First-principles data

An O atom (neighbours Ga at 1.86 Å (which has 4 O), In at 2.08 Å (5 O), Zn at 2.24 Å (6 O), In at 2.30 Å (4 O); 3.53 Å from the defect) at an O vacancy holding one H (charge -1; as H on metal; the missing O was bonded to 2 In, 1 Ga and 1 Zn; nearest metals In at 1.9 Å, Ga at 1.9 Å, Zn at 2.0 Å, In at 2.7 Å and Ga at 3.6 Å) in a-InGaZnO4 (cooling rate 270 K/ps) was studied in LAK on r2SCAN geometries (remark: such values missed their lab check; a learned potential made the glass; it may ionize in a larger cell; metals trap two of the electrons, and in HSE06 such forms are almost never as stable as charge +1), where its quadrupole coupling C_Q of ¹⁷O equals -2.87 MHz and its field-gradient asymmetry η equals 0.32.

Within binary-encounter-Bethe (BEB) theory on Hartree-Fock orbitals with an ωB97M-V threshold, gaseous AlH(NiPr2) (name: (diisopropylamido)hydridoaluminium) (remark: not checked against measurements) is found to have an electron-impact ionization rate coefficient (Maxwellian electrons, kT = 2 eV) of 1e-15 m³/s, an electron-impact ionization rate coefficient (Maxwellian electrons, kT = 3 eV) of 5.8e-15 m³/s, an electron-impact ionization rate coefficient (Maxwellian electrons, kT = 5 eV) of 3.2e-14 m³/s and an electron-impact ionization rate coefficient (Maxwellian electrons, kT = 10 eV) of 1.5e-13 m³/s.

A Zn atom (neighbours O at 1.91, 1.99 and 2.06 Å; H at 1.69 Å; nearest metal Zn at 2.89 Å; 1.69 Å from the defect) at an O vacancy holding one H (charge +1; as H on metal; the missing O was bonded to 1 In and 3 Zn; nearest metals Zn at 1.7 Å, Zn at 1.9 Å, In at 2.2 Å, Zn at 2.5 Å and Ga at 3.6 Å) in amorphous In-Ga-Zn oxide (In:Ga:Zn = 1:1:4) was studied in LAK ΔSCF on r2SCAN geometries (remark: not checked against measurements; a learned potential made the glass; without the cell's charged background, about 0.2 eV higher per unit of positive charge), where its core-level Zn 2p binding-energy shift (relative to its element's mean in the defect-free film) equals 0.62 eV.

Within r2SCAN+rVV10//rev-vdW-DF2, the reaction N(CH3)2* + NH3* → HN(CH3)2* + NH2* on N-terminated ε-TaN(10-11) (remark: the same calculation in rev-vdW-DF2 missed its lab check) is found to have an activation barrier from the separately adsorbed reactants of 1.15 eV.

Within DFT (PBEsol), Ta-substituted orthorhombic Pca2_1 HfO2 (Ta on 12.5% of cation sites) compensated by vacancies on 3.12% of cation sites (stress-free boundary conditions, one quasirandom Hf27Ta4O64 simulation cell, whole-cell polarization switching that swaps polar and spacer layers) (remark: not checked against measurements) is found to have a switching barrier of 63.1 meV per formula unit, an energy of the reversed state relative to the start, with the dopants left in place of -8.1 meV per formula unit and a spontaneous polarization (half the charge switched along c) of 55.0 μC/cm².

phosphorus at the coincidence-lattice interface of iridium (111) with the (0001) face of β-phase Si3N4 (solute at an Ir site, 0.3 Å from the interface plane, 1.60 nm² of interface per solute atom, matching 25:3 surface unit cells, rotated 30°, Si3N4 at 3.2% and 3.2% strain) was studied in r2SCAN meta-GGA (remark: not checked against measurements; an idealized interface, with no sites tried inside the Si3N4), where its segregation energy from a substitutional site in bulk Ir (negative if bound) equals -2.14 eV.

The point defect Nb_Si in low quartz (SiO2) was studied in r2SCAN with HSE06 band edges (remark: less sure for a partly filled d or f shell; the host's gap may be too narrow; this method missed its lab check), where its transition level above valence band (+1/0) equals 4.85 eV and its transition level below conduction band (+1/0) equals 2.94 eV.

Within DD-PBE0, interstitial hydrogen in amorphous gallium zinc oxide (Ga:Zn = 2:1) (average over sites) (remark: a learned potential made the glass; not checked against measurements) is found to have a transition level below conduction band (+1/-1) of 0.36 eV, a transition level below conduction band (+1/-1, after any downhill hop at each charge) of 0.34 eV and a transition level below conduction band (+1/-1, counting only the hydride at -1) of 0.26 eV.

Within r2SCAN meta-GGA, the point defect F_i in AlRh in Pm-3m, #221 (ground-state configuration, F adjacent to 2 Al, F2 gas as the F reservoir) (remark: not checked against measurements) is found to have a solution energy (without zero-point energy) of 0.85 eV and a solution energy (with zero-point energy) of 0.88 eV.

a free-standing (101) slab of polar orthorhombic (Pca21) ZrO2 with 6 cation layers (c as polar axis, positive polar surface functionalized with OH⁻ and negative one with H⁺, areal density 1 per 37 Å² each) was studied in LDA on r2SCAN+rVV10 geometries (remark: not checked against measurements), where its surface energy (mean of both faces, relative to the crystal and free H2O at 0 K) equals 1.31 J/m², its energy relative to the bulk monoclinic (P21/c) phase and free H2O at 0 K equals 544.7 meV per cation, its energy of the crystal that it was cut from relative to the bulk monoclinic (P21/c) phase equals 40.1 meV per cation and its energy change from the bare film (per pair of charges put on the faces, taking up H2O, negative if favorable) equals -2.836 eV.

Within r2SCAN ΔSCF on r2SCAN+rVV10 geometries, a surface Mo atom (bonded to 10 Mo, and to O of the adsorbate; 0.1 Å above the adsorbate-free surface's top heavy atom) beside the adsorbed product of the step CoCp(CO)2 → Co(C5H5)(CO)* + CO* on bare Mo(110) (coverage 0.89 per nm²) (remark: its lab check passed, but had no case like this; the product may have lower forms) is found to have a core-level Mo 3d5/2 binding energy (from the Fermi level, calibrated to one measured line) of 227.87 eV, a core-level Mo 3d5/2 binding-energy shift (relative to the substrate's own line) of -0.03 eV, an initial-state part of the Mo 3d5/2 shift (relative to the substrate's own line) of 0.14 eV and a final-state (screening) part of the Mo 3d5/2 shift (relative to the substrate's own line) of -0.17 eV.

Tetrakis(dimethylamido)hafnium adsorbed on a full inhibitor layer of 3-hexyne (bound by hexyne → C6H9* + ½ H2; 3.2 per nm²) on clean Ru(0001) (A = 1.57 nm², P = 10 Pa) was studied in transition-state theory on r2SCAN+rVV10 (remark: not checked against measurements; with estimated vibrations), where its log10 of the equilibrium fractional coverage by the intact molecule, ignoring reactions (250 °C) equals -7.6.